Computed values

Ta transport along the (10-12)/[1-210] symmetric tilt grain boundary in hexagonal close-packed Ru was studied in RPBE (remark: the same calculation in r2SCAN missed its lab check), where its segregation energy from the Ru lattice interior, most stable bulk site as reference (negative = stable segregation) equals -0.48 eV.

Cu diffusion along the coincidence interface of Ru(0001) with TiN(001) (matched at 16:11 surface cells, rotated by 4.3°, TiN strained by 3.1% and -0.2%) was studied in r2SCAN (remark: this method missed its lab check; an idealized interface), where its segregation energy from the Ru lattice interior, most stable bulk site as reference (negative = stable segregation) equals -1.31 eV.